Computed values

Q: What does r²SCAN give for Ag1 Ce3 S6 (#36)?
A: The hull distance is 17 meV per atom, the crystal binding energy relative to isolated atoms is 5.11 eV atom⁻¹ and the ρ is 4.98 g/cm^3.

Task: estimate the r²SCAN result for Sc5Ir2In4 (Pbam).
Answer: Fermi-level DOS projected onto Sc 3d orbitals (per eV per Sc atom) 0.55, Fermi-level DOS projected onto Ir 5d orbitals (per eV per Ir atom) 0.18, Fermi-level DOS projected onto In 5s orbitals (per eV per In atom) 0.024 and Fermi-level DOS projected onto In 5p orbitals (per eV per In atom) 0.31

Task: estimate the r2SCAN+rVV10 result for Ba1 Rb2 Se4 U1 (#10).
Answer: onset of opposite-spin states below the top of the valence band 0.94 eV and opposite-spin CBM relative to the overall CBM 0.99 eV

Task: estimate the r2SCAN+U shifted to the HSE06 gap result for O6 Sr1 U1 V1 (#149).
Answer: zero-frequency electronic refractive index 2.10, clamped-ion dielectric permittivity ε(∞) 4.41, index of refraction at 589 nm 2.19, birefringence in the long-wavelength limit 0.266, 589 nm birefringence 0.325 and optical absorption edge at 1 μm⁻¹ (direct transitions only) 2.70 eV

Q: What does r²SCAN give for AgRuTeO6 (P-31c)?
A: The in-plane (ab) electron effective mass is 1.5 m0 and the electron m* (∥ c) is 6.9 m0.

Q: What does r2SCAN+rVV10 give for Br6 Ca3 Cd1 Cl2 (#12)?
A: The electron effective mass m* is 0.53 m0.

Q: What does r2SCAN+U give for Na2CuHgF6 (P21/c)?
A: The average Bader volume of Na is 8.3 Å³, the average Bader volume of Cu is 9.5 Å³, the average Bader volume of Hg is 18.8 Å³ and the average Bader volume of F is 14.8 Å³.

Task: estimate the r2SCAN+rVV10 result for Fr1 K2 Po4 Ta1 (#121).
Answer: electron DOS mass mde 0.90 m0, conduction band effective density of states Nc at 300 K 2.1e+19 cm⁻³, ΔE to next CB 0.01 eV, hole effective mass 0.71 m0, hole DOS effective mass 0.65 m0 and effective density of states in the valence band at 300 K 1.3e+19 cm⁻³